Computed values

Compound	Space group	Method	Result
LuAsO4	Cmcm	r2SCAN	density 6.23 g/cm³; energy above competing phases 97 meV/atom; cohesive energy 5.58 eV/atom
InHf2GeTe2	P63/mmc	r²SCAN+rVV10	energy of formation -0.70 eV/atom